Formula, Space group, System, Method, Remark, Result
ReI3, P21/m, "Mn substituting for Re (7-fold site), 1 in 6", DFT-LDA, -, net spin moment of the cell 0.001 μB; largest spin moment on one atom 1.637 μB
Sr4IrO6, R-3c, "Te substituting for Ir, 1 in 4", r2SCAN meta-GGA, -, lattice constant a 9.776 Å; lattice constant c 11.94 Å; mean distance from the doped site to its 6 nearest neighbours 1.946 Å; change in volume per atom 1.291 %
Sc5Te8, "C2/m, #12", "phosphorus-on-tellurium substitution (PTe) (site 2 of 3), 1 out of 16", r2SCAN meta-GGA, -, lattice constant a 13.65 Å; lattice constant b 8.233 Å; lattice constant c 9.767 Å; mean distance from the doped site to its 3 nearest neighbours 2.536 Å; change in volume per atom -0.774 %
Ag5SrSe4, "Immm, #71", -, HSE06 hybrid DFT, -, calculated band gap 0.00 eV
In3Al2As4Sb, C2, "Zn substituting for Al (next to 4 As), 1 in 6", DFT-LDA, doubtful: it includes the strain energy of another functional's geometry, substitution energy 1.01 eV
CsFe2Sb2, I4/mmm, -, AM05, -, calculated band gap 0.00 eV
In3Ag7, "C2/m, #12", "(100) surface plane, 7.3-Å-thick slab", r2SCAN meta-GGA, -, work function 4.32 eV
Mn2Co4Ga2C, -, "(101) film, about 8 Å thick (on the ordered crystal's own axes), with Ni for the outermost Co", DFT (PBEsol), -, mean distance to the nearest neighbour 2.025 Å; height between the outermost atoms 6.872 Å; distance from a replaced site to the nearest atom of the rest of the film 1.882 Å
PtMo, "Pmma, #51", "(110) surface plane, 7.0-Å-thick slab", HSE06 hybrid DFT, -, work function 4.55 eV
W2NbGe2Si4, "I4mm, #107", -, HISS, -, calculated band gap 0.00 eV
MnGa2O4, C2/m, "(110) surface, 11.5 Å film", N12, not the ground state, ionization energy 4.18 eV
ScIn, P4/mmm, "neutral Sc-on-In antisite, 32-atom cell, Sc-rich", PET-OMat-S (machine-learned potential), -, formation energy -0.07 eV
Cu2CaGe, "P63/mmc, #194", "(10-10) surface plane, 10.7-Å-thick slab", r2SCAN+SOC, doubtful, density of states within about 0.2 eV of the Fermi level 0.451 states/eV per atom
BeZn4S5, R3m, "(11-20) surface, 3.7 Å film", HSE06 hybrid DFT, -, calculated band gap 4.26 eV
In5N2P3, "Cm, #8", "neutral phosphorus-site vacancy (VP) (site 3 of 3), 30-atom simulation cell, with respect to the elemental phases", r2SCAN+D3(BJ)-ATM, -, formation energy 2.20 eV
MnAl4, -, "(110) film, about 9 Å thick ({210} on the underlying cubic axes), with Tl for the outermost Al", DFT (PBEsol), -, density of states within about 0.2 eV of the Fermi level 0.554 states/eV per atom; spin polarisation near the Fermi level -12.95 %; largest spin moment on one atom 1.835 μB
TlCdF2Cl, P4mm, -, DFT-LDA, -, shear modulus (Hill average) 10.20 GPa; Young's modulus (Hill average) 28.58 GPa; elastic constant C11 93.16 GPa; elastic constant C12 45.35 GPa
MgZn6O7, Imm2, "neutral O interstitial, 28-atom cell, from the pure elements", r2SCAN meta-GGA, -, formation energy 1.68 eV
Zn4AgAu5, "P4/mmm, #123", -, DFT-LDA, doubtful: it includes the strain energy of another functional's geometry, formation energy -0.20 eV per atom
ScI3, "R-3, #148", "2D sheet, thickness of 4 layers", HSE06+D3, -, electron affinity 3.66 eV
BiRb3F6, "R3, #146", "neutral rubidium-site vacancy (VRb) (site 2 of 3), 30-atom simulation cell, with respect to the elemental phases", r2SCAN meta-GGA, -, formation energy 5.01 eV
ZnCu2Au, "Pmmm, #47", "(110) surface plane, 8.7-Å-thick slab", r2SCAN+SOC, -, calculated band gap 0.00 eV
Al2RhRu, "Fm-3m, #225", "neutral rhodium-site vacancy (VRh), simulation box of 32 atoms", AM05, -, density of states within about 0.4 eV of the Fermi level 0.396 states/eV per atom
BiSF, -, "oxygen-on-sulfur substitution (OS) in a sheet, doped with 8.33% oxygen", r2SCAN meta-GGA, doubtful, electron affinity 5.03 eV